Computed values

Within PBEsol, Y-doped wurtzite GaN with Y on 33.3% of cation sites ((0001) film at -3% biaxial strain, one quasi-random Ga32Y16N48 cell, uniform polarization reversal through the layered hexagonal structure) (remark: the same calculation in r2SCAN+rVV10 missed its lab check; real films switch at far lower fields) is found to have an Ec,int from the path's maximum slope, forward direction of 38.0 MV/cm and an Ec,int from the path's maximum slope, backward direction of 39.7 MV/cm. polar orthorhombic (space group No. 29) Hf₀.₅Zr₀.₅O₂ with Si on 6.25% of cation sites and uncompensated V_O on 3.12% of the O sublattice (stress-free, one quasi-random Hf15Zr15Si2O62 cell, uniform polarization reversal with the polar and spacer layers swapping roles) was studied in LDA (remark: the same calculation in r2SCAN+rVV10 missed its lab check; the polar phase is strongly distorted; real films switch at far lower fields), where its Ec,int from the path's maximum slope, forward direction equals 7.2 MV/cm and its Ec,int from the path's maximum slope, backward direction equals 5.5 MV/cm. Within r2SCAN+rVV10, polar orthorhombic ZrO₂ (space group 29) with cation-site Ca at 3.12% and compensating O vacancies on 1.56% of the O sublattice ((111) film at -2% biaxial strain, one quasi-random Zr31CaO63 cell, uniform polarization reversal with the polar and spacer layers swapping roles) (remark: this method missed its lab check; real films switch at far lower fields) is found to have an Ec,int from the path's maximum slope, forward direction of 8.3 MV/cm and an Ec,int from the path's maximum slope, backward direction of 5.1 MV/cm. wurtzite GaN with Sc on 25% of the cation sites ((0001) film at -1% biaxial strain, one quasi-random Ga36Sc12N48 cell, uniform polarization reversal through the layered hexagonal structure) was studied in r2SCAN+rVV10 (remark: this method missed its lab check; real films switch at far lower fields), where its Ec,int from the path's maximum slope, forward direction equals 34.7 MV/cm and its Ec,int from the path's maximum slope, backward direction equals 35.0 MV/cm. wurtzite Ga0.75Sc0.25N with La on 4.17% of the cation sites (stress-free, one quasi-random Ga34Sc12La2N48 cell, uniform polarization reversal through the layered hexagonal structure) was studied in LDA (remark: the same calculation in r2SCAN+rVV10 missed its lab check; real films switch at far lower fields), where its Ec,int from the path's maximum slope, forward direction equals 23.3 MV/cm and its Ec,int from the path's maximum slope, backward direction equals 23.3 MV/cm. Within PBEsol, polar orthorhombic (Pca21) Hf₀.₅Zr₀.₅O₂ with Y on 12.5% of the cation sites and Ta on 12.5% of the cation sites (stress-free, one quasi-random Hf12Zr12Y4Ta4O64 cell, uniform polarization reversal with the polar and spacer layers swapping roles) (remark: the same calculation in r2SCAN+rVV10 missed its lab check; another path to the same state is lower; real films switch at far lower fields) is found to have an Ec,int from the path's maximum slope, forward direction of 12.4 MV/cm and an Ec,int from the path's maximum slope, backward direction of 13.3 MV/cm. Within r2SCAN, polar orthorhombic ZrO₂ (space group 29) with cation-site Sr at 3.12% and compensating O vacancies on 1.56% of the O sublattice ((111) film at 0% biaxial strain, one quasi-random Zr31SrO63 cell, uniform polarization reversal through the tetragonal structure) (remark: the same calculation in r2SCAN+rVV10 missed its lab check; real films switch at far lower fields) is found to have an Ec,int from the path's maximum slope, forward direction of 8.2 MV/cm and an Ec,int from the path's maximum slope, backward direction of 4.9 MV/cm. wurtzite AlN with Zn on 12.5% of the cation sites and Hf on 12.5% of the cation sites (stress-free, one quasi-random Al36Zn6Hf6N48 cell, uniform polarization reversal through the layered hexagonal structure) was studied in r2SCAN (remark: the same calculation in r2SCAN+rVV10 missed its lab check; real films switch at far lower fields), where its Ec,int from the path's maximum slope, forward direction equals 22.1 MV/cm and its Ec,int from the path's maximum slope, backward direction equals 22.6 MV/cm. Within r2SCAN+rVV10, polar orthorhombic HfO₂ (space group Pca2₁) ((001) film at 0% biaxial strain, uniform polarization reversal with the polar and spacer layers swapping roles) (remark: this method missed its lab check; real films switch at far lower fields) is found to have an Ec,int from the path's maximum slope, forward direction of 19.9 MV/cm and an Ec,int from the path's maximum slope, backward direction of 19.5 MV/cm. Within r2SCAN+rVV10, polar orthorhombic (Pca21) Hf₀.₅Zr₀.₅O₂ with Ga on 12.5% of the cation sites and Ta on 12.5% of the cation sites (stress-free, one quasi-random Hf12Zr12Ga4Ta4O64 cell, uniform polarization reversal through the tetragonal structure) (remark: this method missed its lab check; the tetragonal structure is distorted; real films switch at far lower fields) is found to have an Ec,int from the path's maximum slope, forward direction of 6.3 MV/cm and an Ec,int from the path's maximum slope, backward direction of 36.0 MV/cm. polar orthorhombic ZrO₂ (space group 29) with cation-site Sc at 6.25% and compensating O vacancies on 1.56% of the O sublattice ((001) film at 0% biaxial strain, one quasi-random Zr30Sc2O63 cell, uniform polarization reversal with oxygen crossing the cation planes, through Pbcm) was studied in r2SCAN+rVV10 (remark: this method missed its lab check; real films switch at far lower fields), where its Ec,int from the path's maximum slope, forward direction equals 14.9 MV/cm and its Ec,int from the path's maximum slope, backward direction equals 14.6 MV/cm. Within PBEsol, wurtzite-type ZnO containing Ti at 2.08% of cation sites and charge-balancing cation vacancies at 2.08% of cation sites (stress-free, one quasi-random Zn46TiO48 cell, uniform polarization reversal through the layered hexagonal structure) (remark: the same calculation in r2SCAN+rVV10 missed its lab check; real films switch at far lower fields) is found to have an Ec,int from the path's maximum slope, forward direction of 16.5 MV/cm and an Ec,int from the path's maximum slope, backward direction of 17.0 MV/cm. Within r2SCAN+rVV10, polar orthorhombic ZrO₂ (space group 29) with a cation-site Ce fraction of 6.25% ((001) film at 0% biaxial strain, one quasi-random Zr30Ce2O64 cell, uniform polarization reversal with oxygen crossing the cation planes, through Pbcm) (remark: this method missed its lab check; real films switch at far lower fields) is found to have an Ec,int from the path's maximum slope, forward direction of 13.4 MV/cm and an Ec,int from the path's maximum slope, backward direction of 13.4 MV/cm. polar orthorhombic HfO₂ (space group 29) with cation-site Ba at 3.12% and compensating O vacancies on 1.56% of the O sublattice ((111) film at +2% biaxial strain, one quasi-random Hf31BaO63 cell, uniform polarization reversal with oxygen crossing the cation planes, through Pbcm) was studied in PBEsol (remark: the same calculation in r2SCAN+rVV10 missed its lab check; real films switch at far lower fields), where its Ec,int from the path's maximum slope, forward direction equals 20.1 MV/cm and its Ec,int from the path's maximum slope, backward direction equals 17.6 MV/cm. Within r2SCAN, polar orthorhombic ZrO₂ (space group 29) with cation-site Pb at 3.12% and compensating O vacancies on 1.56% of the O sublattice (stress-free, one quasi-random Zr31PbO63 cell, uniform polarization reversal with oxygen crossing the cation planes, through Pbcm) (remark: the same calculation in r2SCAN+rVV10 missed its lab check; real films switch at far lower fields) is found to have an Ec,int from the path's maximum slope, forward direction of 14.1 MV/cm and an Ec,int from the path's maximum slope, backward direction of 14.1 MV/cm. Within r2SCAN, cation–anion codoped Pca2₁ ZrO₂ (Al on 3.12% of cation sites, F on 1.56% of anion sites) (stress-free, one quasi-random Zr31AlO63F cell, uniform polarization reversal through the tetragonal structure) (remark: the same calculation in r2SCAN+rVV10 missed its lab check; real films switch at far lower fields) is found to have an Ec,int from the path's maximum slope, forward direction of 9.3 MV/cm and an Ec,int from the path's maximum slope, backward direction of 10.0 MV/cm. B4 GaN with 8.33% As occupancy of the anion site (stress-free, Ga48N44As4 cell, uniform polarization reversal through the layered hexagonal structure) was studied in r2SCAN (remark: the same calculation in r2SCAN+rVV10 missed its lab check; real films switch at far lower fields), where its Ec,int from the path's maximum slope, forward direction equals 40.0 MV/cm and its Ec,int from the path's maximum slope, backward direction equals 39.9 MV/cm. wz-AlN with Sc on 33.3% of all cation sites, ordered into alternate cation layers along c (stress-free, Al32Sc16N48 cell, uniform polarization reversal through the layered hexagonal structure) was studied in PBEsol (remark: the same calculation in r2SCAN+rVV10 missed its lab check; real films switch at far lower fields), where its Ec,int from the path's maximum slope, forward direction equals 12.4 MV/cm and its Ec,int from the path's maximum slope, backward direction equals 12.5 MV/cm. polar orthorhombic (Pca21) ZrO2 with Y on 6.25% of the cation sites and compensating vacancies on 1.56% of the O sites ((111) film at -2% biaxial strain, one quasi-random Zr30Y2O63 cell, uniform polarization reversal through the tetragonal structure) was studied in LDA (remark: the same calculation in r2SCAN+rVV10 missed its lab check; real films switch at far lower fields), where its Ec,int from the path's maximum slope, forward direction equals 10.5 MV/cm and its Ec,int from the path's maximum slope, backward direction equals 8.6 MV/cm. polar orthorhombic (Pca21) ZrO₂ with Gd on 12.5% of the cation sites and Ta on 12.5% of the cation sites (stress-free, one quasi-random Zr24Gd4Ta4O64 cell, uniform polarization reversal with the polar and spacer layers swapping roles) was studied in LDA (remark: the same calculation in r2SCAN+rVV10 missed its lab check; real films switch at far lower fields), where its Ec,int from the path's maximum slope, forward direction equals 8.6 MV/cm and its Ec,int from the path's maximum slope, backward direction equals 10.0 MV/cm. Within r2SCAN+rVV10, polar orthorhombic HfO₂ (Pca2₁) with N on 6.25% of anion sites, charge-compensated by vacancies on 3.12% of O sites (stress-free, Hf32O58N4 cell, uniform polarization reversal through the tetragonal structure) (remark: this method missed its lab check; the tetragonal structure is distorted; real films switch at far lower fields) is found to have an Ec,int from the path's maximum slope, forward direction of 11.1 MV/cm and an Ec,int from the path's maximum slope, backward direction of 7.8 MV/cm. Within PBEsol, polar orthorhombic (Pca21) HfO2 with Sr on 3.12% of the cation sites and compensating vacancies on 1.56% of the O sites ((001) film at -3% biaxial strain, one quasi-random Hf31SrO63 cell, uniform polarization reversal through the tetragonal structure) (remark: the same calculation in r2SCAN+rVV10 missed its lab check; real films switch at far lower fields) is found to have an Ec,int from the path's maximum slope, forward direction of 17.0 MV/cm and an Ec,int from the path's maximum slope, backward direction of 8.8 MV/cm. HfO₂ in the polar orthorhombic phase (space group Pca2_1, No. 29) with uncompensated V_O on 6.25% of O sites (stress-free, Hf32O60 cell, uniform polarization reversal through the tetragonal structure) was studied in r2SCAN (remark: the same calculation in r2SCAN+rVV10 missed its lab check; real films switch at far lower fields), where its Ec,int from the path's maximum slope, forward direction equals 17.9 MV/cm and its Ec,int from the path's maximum slope, backward direction equals 17.9 MV/cm. polar orthorhombic ZrO₂ (space group 29) with cation-site Be at 3.12% and compensating O vacancies on 1.56% of the O sublattice (stress-free, one quasi-random Zr31BeO63 cell, uniform polarization reversal with the polar and spacer layers swapping roles) was studied in r2SCAN+rVV10 (remark: this method missed its lab check; real films switch at far lower fields), where its Ec,int from the path's maximum slope, forward direction equals 7.2 MV/cm and its Ec,int from the path's maximum slope, backward direction equals 8.6 MV/cm.